According to DFT (r2SCAN), a Hf self-interstitial (Hf<sub>i</sub>) in Al<sub>3</sub>Hf intermetallic (I4/mmm) (D022 structure) (remark: not checked against measurements; its lowest form is Hf on Al's site plus Al interstitial) has an effective formation energy at 300 °C and exact stoichiometry of 1.83 eV and a binding energy E<sub>b</sub> (Hf on Al's site and Al interstitial, isolated defects minus complex) of 0.09 eV.